DFT results

PBEsol gives MgRuIn [Amm2, orthorhombic] ((001)-plane biaxial strain: -1.2%) (remark: doubtful: the average over energy may be far from the value at the Fermi level itself, and can even change the other way) a density of states within about 0.2 eV of the Fermi energy of 0.440 states/eV per atom.
PBEsol predicts that B7P3As2Sb2 [R3m, rhombohedral] has a heat of formation of 0.03 eV atom⁻¹.
PET-MAD-S 1.6+D3(BJ) (machine-learned potential) predicts that ordered Ga0.75Al0.25P0.5As0.5 [Fmm2, orthorhombic] ((100)-plane biaxial strain: +1.5%) has a volume per atom of 21.7 Å³ per atom.
PET-OMat-S (machine-learned potential) predicts that ordered PdGeTe0.5Se0.5 [P2_1, monoclinic] (remark: without LO-TO splitting) has a highest phonon wavenumber at q = 0 (without LO–TO splitting) of 211 cm⁻¹.
HSE06 gives ordered Cd0.2Mg0.2Zn0.6O [P1, triclinic] a calculated direct gap Eg,dir of 2.436 eV.
PBEsol gives Ca2Bi2O7 [C2/m, monoclinic] a calculated VBM–CBM gap of 0.93 eV.
r2SCAN gives potassium cyanide [R3m, rhombohedral] a calculated VBM–CBM gap of 5.47 eV.
HSE06 gives BiGaSeO6 [P312, trigonal] a mass density of 6.986 g/cm^3, a mean distance to the closest neighbouring atom of 1.880 angstrom, a unit cell dimension a of 5.002 angstrom, a lattice parameter c of 4.978 angstrom and an average of the 6 shortest interatomic distances from the Se site of 1.796 angstrom.